CoCuAl4 in P3m1, neutral Al vacancy (next to 12 Al), 24-atom cell by hybrid DFT (HSE06) (remark: doubtful) => total spin magnetic moment of the cell 6.342 Bohr magnetons
SrB2PtO6 in #148, zinc at the boron position, on 1 of 8 sublattice sites by DFT (r2SCAN) => total spin magnetic moment of the cell 1 Bohr magnetons, largest atomic spin magnetic moment 0.167 Bohr magnetons
stannite-type Cu2CdSnSe4, Pd_Cu defect, substitution level 1/8 by DFT-PBEsol (remark: doubtful) => total spin magnetic moment of the cell 0.223 Bohr magnetons, largest atomic spin magnetic moment 0.071 Bohr magnetons
wolframite-type ScTaO4, Gd_Sc defect, substitution level 1/4 by DFT (r2SCAN) => total spin magnetic moment of the cell 7 Bohr magnetons, largest atomic spin magnetic moment 6.744 Bohr magnetons
AgCoCl3, V_Cl⁰ defect (site 1 of 3) in a sheet, calculated in a cell of 20 atoms by r2SCAN+rVV10 (remark: not the ground state) => total spin magnetic moment of the cell 11 Bohr magnetons, largest atomic spin magnetic moment 2.552 Bohr magnetons
Zn3Ta2O8 in C2/c, monoclinic, Pd_Ta defect, substitution level 1/4 by DFT (r2SCAN) => total spin magnetic moment of the cell 1 Bohr magnetons, largest atomic spin magnetic moment 0.409 Bohr magnetons
NiTeO in P4/nmm, tetragonal, Al_Ni defect, substitution level 1/8 by HISS (remark: doubtful) => total spin magnetic moment of the cell 11.83 Bohr magnetons
Hf2N2Se in P63/mmc, hexagonal, Ge_N defect, substitution level 1/16 by DFT (r2SCAN) => total spin magnetic moment of the cell 1 Bohr magnetons, largest atomic spin magnetic moment 0.203 Bohr magnetons
Co4B6O13 in I-43m, neutral B vacancy, 46-atom cell by DFT (r2SCAN) (remark: not the ground state) => total spin magnetic moment of the cell 27 Bohr magnetons, largest atomic spin magnetic moment 2.742 Bohr magnetons
ZnAg5Nb2S8 in P1, triclinic, near pair by DFT (r2SCAN) => total spin magnetic moment of the cell 2 Bohr magnetons, largest atomic spin magnetic moment 0.500 Bohr magnetons, defect pairing energy (negative when pairing is favourable) 0.108 eV
BaNiO3 in P63mc, hexagonal, vanadium dopant on a nickel site, substitution level 1/6 by mTASK => total spin magnetic moment of the cell 1 Bohr magnetons, largest atomic spin magnetic moment 0.854 Bohr magnetons
Rb4IrO4 in C2/m, monoclinic, V_Rb⁰ defect (6-fold site), calculated in a cell of 36 atoms by DFT-PBEsol => total spin magnetic moment of the cell 11 Bohr magnetons, largest atomic spin magnetic moment 1.206 Bohr magnetons
ordered Ga0.5Al0.5P0.5As0.5 in P3m1, trigonal, Ge_P defect, substitution level 1/9 by hybrid DFT (HSE06) (remark: doubtful) => total spin magnetic moment of the cell 0.250 Bohr magnetons, largest atomic spin magnetic moment 0.033 Bohr magnetons
LiNi2IO6 in R3, rhombohedral, Ni_I⁰ defect, calculated in a cell of 40 atoms by SCAN+rVV10 => total spin magnetic moment of the cell 3.001 Bohr magnetons, largest atomic spin magnetic moment 1.669 Bohr magnetons
Ba2PtNi in R3m, rhombohedral, H_i⁰ defect, calculated in a cell of 28 atoms by DFT (r2SCAN) (remark: doubtful) => total spin magnetic moment of the cell 2.872 Bohr magnetons
CsNbCl6 in R-3m, rhombohedral, W_Nb defect, substitution level 1/4 by SCAN+rVV10 => total spin magnetic moment of the cell 0.997 Bohr magnetons, largest atomic spin magnetic moment 0.782 Bohr magnetons
ordered In0.5Ga0.5N in Amm2, orthorhombic, V_Ga⁰ defect (site 1 of 2), calculated in a cell of 32 atoms by DFT (LDA) => total spin magnetic moment of the cell 2.935 Bohr magnetons, largest atomic spin magnetic moment 0.761 Bohr magnetons
Cu2InAlO4 in Imm2, Zn substituting for In, 1 in 4 by DFT (r2SCAN) => total spin magnetic moment of the cell 1 Bohr magnetons, largest atomic spin magnetic moment 0.154 Bohr magnetons
NaBeSb in P63/mmc, hexagonal, Ge_Sb defect, substitution level 1/8 by hybrid DFT (HSE06) (remark: doubtful) => total spin magnetic moment of the cell 0.000 Bohr magnetons, largest atomic spin magnetic moment 0.000 Bohr magnetons
In3GaAl3N7 in Cm, Cd substituting for In (site 1 of 3), 1 in 6 by hybrid DFT (HSE06) (remark: doubtful) => total spin magnetic moment of the cell 0.000 Bohr magnetons, largest atomic spin magnetic moment 0.211 Bohr magnetons
TiP2S6 in R3, rhombohedral, Li_i⁰ defect, calculated in a cell of 36 atoms by r2SCAN+D3(BJ)-ATM => total spin magnetic moment of the cell 1 Bohr magnetons, largest atomic spin magnetic moment 0.277 Bohr magnetons
Ba5P4 in Cmce, Si substituting for P (next to 1 P), 1 in 16 by r2SCAN+D3(BJ)-ATM => total spin magnetic moment of the cell 1 Bohr magnetons, largest atomic spin magnetic moment 0.186 Bohr magnetons
Sc2S3 in Fddd, orthorhombic, Cu_Sc defect (site 2 of 2), substitution level 1/16 by r2SCAN+D3(BJ)-ATM (remark: doubtful: the moment doesn't fit the electron count, so bands are partly filled on this k-mesh) => total spin magnetic moment of the cell 1.5 Bohr magnetons, largest atomic spin magnetic moment 0.501 Bohr magnetons
SrAg2SnS3Se in P1, triclinic, vanadium dopant on a tin site, substitution level 1/4 by r2SCAN+D3(BJ)-ATM => total spin magnetic moment of the cell 1.074 Bohr magnetons, largest atomic spin magnetic moment 1.182 Bohr magnetons